Computed values

at 0 K, r2SCAN run on AgGaGeS4 in I-4 finished: largest clamped Pockels coefficient r = 4.59 pm/V, largest clamped n³r = 63.3 pm/V, clamped n³r over the permittivity along the field in the best direction = 7.46 pm/V
r2SCAN, of the electrons alone, at long wavelengths run on RbNbOCl4 in C2 finished: birefringence = 0.063, refractive index = 1.837
r2SCAN+D4 run on Hg1 Nb1 O6 V1 in No. 8 finished: density = 6.34 g/cm³, energy above competing phases = 23 meV/atom
r2SCAN+rVV10 run on Cs1 Pd5 Te2 Tl1 in No. 187 finished: density = 9.15 g/cm³, energy above competing phases = 116 meV/atom, cohesive energy = 3.78 eV/atom, states at Fermi level = 0.50 per eV per atom
r2SCAN+rVV10 run on dicesium cerium hexachloride (Cs2CeCl6) in No. 164 finished: calculated least direct gap = 1.86 eV
r²SCAN run on In2 Zr1 in No. 141 finished: density = 8.02 g/cm³, energy above competing phases = -13 meV/atom, cohesive energy = 3.90 eV/atom, states at Fermi level = 0.32 per eV per atom
r2SCAN+rVV10 run on sulphotsumoite (Bi3Te2S) finished: volume = 32.4 Å³ per atom
anisotropic Eliashberg theory in PBEsol run on Ca1 H2 Rh1 in No. 123 finished: superconducting temperature by anisotropic Eliashberg theory = 0.0 K
HSE run on Pb4 Se5 Sn1 in No. 87 finished: calculated band gap = 0.41 eV
GGA-PBEsol run on KSnF3 in R3c finished: largest longitudinal piezoelectric stress coefficient = 0.77 C/m², hydrostatic piezoelectric coefficient = 19.7 pC/N, largest coupling of a longitudinal thickness vibration = 32.7 %, least principal strain coefficient in a field along the polar axis = -2.0 pC/N, largest coupling of a shear thickness vibration = 57.5 %, largest transverse coefficient e31,f of a clamped film = 1.28 C/m²
r²SCAN run on scandium monotelluride (ScTe) in No. 194 finished: resistivity at 300 K = 81.8 μΩ cm
r2SCAN+rVV10 run on ordered CuTe0.5S1.5 in No. 9 finished: lowest optical vibration at Γ = 46 cm⁻¹, highest vibration at Γ, with the longitudinal shift = 344 cm⁻¹
DD-r2SCANH with spin-orbit coupling run on Cl6 Cs1 Hf1 Rb1 in No. 156 finished: calculated band gap = 7.34 eV
HSE run on Ba4 S5 Sn1 in No. 139 finished: net magnetic moment = 0.00 μB per atom
r2SCAN+rVV10 run on Br6 Na2 Zr1 in No. 162 (remark: without LO-TO splitting) finished: highest zone-center phonon frequency = 232 cm⁻¹
r²SCAN run on Zn2HfO(PO4)2 in I4cm finished: formation energy = -2.46 eV per atom
HSE run on LaBr3(ClO2)2 in P-1 finished: calculated band gap = 2.30 eV
r2SCAN+rVV10 run on I2 O4 S1 Sn1 in No. 129 finished: density = 3.80 g/cm³, cohesive energy = 3.74 eV/atom
r²SCAN run on BaTaNbO6 in Pmc21 finished: formation energy = -3.20 eV per atom
r2SCAN+D4 run on Ga2 Se5 in No. 4 finished: net magnetic moment = 0.00 μB per atom
r²SCAN run on Fe8 Nb1 Zr3 in No. 160 finished: root-mean-square Fermi velocity = 2.99 10⁵ m/s, excess of the majority spin's squared plasma frequency over the minority's = 0.5 eV²
GGA-PBEsol run on As2 Cs1 Zn2 in No. 139 finished: density = 5.58 g/cm³, states at Fermi level = 0.27 per eV per atom
phonons alone in PBEsol, at 300 K run on As1 C1 Nb1 Zr1 in No. 164 finished: mean free path of electrons at 300 K = 18.6 nm
r2SCAN+rVV10 run on In2 Se2 Te1 in No. 9 finished: density-of-states mass of the electrons = 0.15 mₑ, electron mass in the lightest direction = 0.13 mₑ, electron mass in the heaviest direction = 0.18 mₑ, electrons' distance to the next band at their edge = 0.50 eV, density-of-states mass of the holes = 1.25 mₑ, hole mass in the lightest direction = 0.37 mₑ